HfSnPtSe5S (P1) by BEEF-vdW (remark: doubtful: the cell and its end members may not have kept one structure) -> ΔH_mix relative to HfSnPtS₆ (P312) and HfSnPtSe₆ (P312) -5.902 meV per atom